Simulation summary

compound & space group & system & method & band gap calculated using PBE0 with 17% Hartree–Fock exchange [eV] \\
\hline
TiPb₃O₆ & P4bm, no. 100 & share: 17 & PBE0 with 17% exact exchange & 2.32 \\